Calculated properties

compound & space group & theory & result \\
\hline
V3O7 & P21 & r2SCAN+U & average volume per atom 10.3 Å3/atom \\
Ag$_{5}$AuSc$_{6}$ & #65 & DFT (r2SCAN) & principal component of the electric field gradient at the gold site -1.25 ×10²¹ V/m²; Au quadrupolar asymmetry parameter η$_{Q}$ 0.49; magnitude of C$_{Q}$(Au) 16.5 MHz; highest Au NQR frequency 8.56 MHz \\